Computed values

(100) Ni₃Pt₄W₂ surface in C2/m, film 8.1 angstroms in thickness / DFT-r2SCAN / work function 4.28 eV
(110) Bi₂Pt₂HfMg surface in I-42d, film 4.6 angstroms in thickness / DFT-HSE06 / IP 4.14 eV
PtAu in Cmmm, (100) surface, 9.7 Å film / DFT-r2SCAN (remark: doubtful) / electronic DOS in a window of about ±0.2 eV centered on the Fermi energy 0.674 states/eV per atom
V₄PS₈ in F-43m / DFT-PBEsol / electronic DOS in a window of about ±0.4 eV centered on the Fermi energy 0.652 states/eV per atom / spin polarization near the Fermi level -1.02 % / maximum local spin moment 0.157 μ_B
Sr₈AsP₅ in I-4 / DFT (LDA) / electronic DOS in a window of about ±0.4 eV centered on the Fermi energy 0.871 states/eV per atom
Cu₃MnO₄ in Fmmm / DFT-PBEsol (remark: doubtful) / cell volume per atom 10.8 A^3/atom
ZnPt₄Mg₃ in C2/m, In_Zn, 1 in every 4 substituted / DFT-r2SCAN / ΔE_sub 0.11 eV
CsCl-type InRh, Bi_In, 1 in every 16 substituted / DFT-r2SCAN / a-axis length 3.218 Å / average distance from the dopant site to its 8 nearest neighbors 2.805 Å / per-atom volume change ΔV/V0 1.298 %
Pt2Au in I4/mmm, (100) surface, 8.4 Å film / DFT-PBEsol / work function 5.28 eV
YZrAs in P4/nmm, (100) surface, 6.1 Å film / vdW-DF-cx / work function 3.66 eV
InSc₂YN in P2/m, Ti_Sc, 1 in every 12 substituted / DFT-PBEsol / ΔE_sub 0.78 eV
Pt8Sn in I4/mmm, (001) surface, 4.0 Å film / DFT-r2SCAN / calculated VBM–CBM gap 0.00 eV
VHf₃S₂Se₆ in Cm / HSE06+D3(BJ) / maximum local spin moment 1.180 μ_B
Ni₄Co₂Fe₃Mn₃ in P4mm, Pt_Ni (site 1 of 4), 12.5% Pt doping / DFT-PBEsol / a-axis length 2.456 Å / c 21.26 Å / average distance from the dopant site to its 12 nearest neighbors 2.537 Å / per-atom volume change ΔV/V0 2.065 %
FeBaO₆I in P312, Baᵢ×, 27-site supercell / rMS-RPBEl (remark: not the ground state) / total magnetic moment per cell 13 μ_B / maximum local spin moment 3.949 μ_B
(101) Co₄Rh surface in I4/mmm, film 10.1 angstroms in thickness / DFT-PBEsol / average nearest-neighbor distance 2.399 Å / film thickness t from the outermost nuclear positions 9.140 Å / smallest interatomic separation 2.328 Å
(110) Sn₂ZnAg₆ surface in Immm, film 5.7 angstroms in thickness / DFT-PBEsol / γ_surf 0.51 J m⁻²
B20 AlPt in P2₁3, Mn_Pt, 3.12% Mn doping / DFT-r2SCAN (remark: doubtful) / total magnetic moment per cell 4.2 μ_B
Sb₂GeO₅ in Cmc2₁ / MACE-MPA-0+D3(BJ) (machine-learned potential) / cell volume per atom 14.5 A^3/atom
NiMo₄Ta₅ in P4/mmm / r2SCAN+rVV10 / cell volume per atom 16.1 A^3/atom
Ti₃ZrHf₈N₄ in C2/m / DFT-r2SCAN / avg. distance from Ti to its 2 NNs 2.066 Å / avg. distance from Zr to its 2 NNs 2.212 Å
Zn₃MgHg₂SSe₅ in Cm / DFT-r2SCAN / orientationally averaged effective hole mass (harmonic average) 0.268 m0 / alloy formation enthalpy from the Cm parent compounds Hg₂Zn₄SSe₅ and Hg₂Mg₄SSe₅ 1.514 meV atom⁻¹
InTl₄I₅, (010) slab, t ≈ 10 Å, outermost In atoms replaced with Au / DFT-r2SCAN / calculated VBM–CBM gap 1.52 eV
In2TiF6 in C2/m, (010) surface, 7.5 Å film / DFT-HSE06 / E_vac − E_CBM 3.86 eV